DFT results

Crystal	Case	Functional	Remark	⁶⁹Ga isotropic hyperfine coupling [MHz]	Anisotropic part (A∥ − a_iso)/2 of the ⁶⁹Ga hyperfine interaction [MHz]
GaN	phosphorus on the nitrogen site adjacent to magnesium on the gallium site, charge 0, spin 1/2, about C3v symmetry, nucleus: Ga with 4 N at 1.91 to 1.96 Å, 3.74 Å from the atom with the most spin, mean of 6 alike	DD-PBE0 on HSE06 geometries	the isotropic part lacks core polarization	-7.83	0.26